* barium hydride chloride (BaHCl), (100) thin film, ~9 Å thick, outermost Ba replaced by Pb: PBE calculated minimum vertical band gap 2.358 eV
* CoMgZn3O5 (space group Imm2): PBE max. atomic spin moment ms 2.561 Bohr magnetons, ΔH_mix relative to CoZn4O5 (Immm) and CoMg4O5 (Immm) -2.910 meV atom⁻¹
* germanium (Ge) (space group P43212, no. 96), (001) surface, 5.3 Å film with H-terminated surfaces: PBEsol γ (relative to bulk and molecular H2) 0.481 J/m^2
* SnGeSi2O8 (space group Immm): PBE orientationally averaged effective hole mass (harmonic average) 1.357 m_0
* ZrSn3O8 (space group I-42m, no. 121): rigid-ion Morse (force field) atomic volume 11.4 A^3/atom
* KNb4O5F (space group P4/mmm, no. 123): PBEsol DOS within ~0.4 eV of EF 0.236 states/eV per atom
* InGaAs2 (space group R3m), neutral As-on-In antisite (site 2 of 2), 32-atom cell: PBE average outward movement of the atoms coordinating the defect site -0.019 Å, largest displacement magnitude among host-lattice atoms 0.035 Å
* MgZnAl4Se8 (space group F-43m, no. 216): PBEsol+U electron effective mass m* 0.42 m_0
* WAl12 (space group Im-3, no. 204), neutral H_{i} center, 26-atom supercell, Al-rich conditions: PBEsol energy of formation 0.22 eV
* In3Ga3S2Se4 (space group Cm, no. 8), two-dimensional crystal, 1 monolayer: PET-OMat-S (machine-learned potential) (remark: doubtful: it includes the strain energy of another functional's geometry) formation energy per atom -0.54 eV/atom
* Cr2CN (space group P-3m1, no. 164): WC DOS within ~0.2 eV of EF 0.894 states/eV per atom, spin polarization near EF 38.51 %, max. atomic spin moment ms 0.894 Bohr magnetons
* Y2TaNbO8 (space group C2, no. 5), neutral V_{Y} center (site 1 of 2), vs. pure elements, 24 atoms/cell: PBE (remark: doubtful) energy of formation 14.66 eV